Simulation summary

r²SCAN+rVV10 run on AuIrTe₄ (space group P2/m) finished: density of states at the Fermi energy including spin-orbit interaction = 0.17 per eV per atom